First-principles data

DD-RSH-CAM gives Mo incorporated on the Si sublattice in hafnon (HfSiO$_{4}$) (remark: less sure for a partly filled d or f shell; the carriers may be the host's own; a charge may not be stable) a (4-/3-) CTL above the VBM of 7.89 eV and a (4-/3-) CTL below the CBM of 0.97 eV.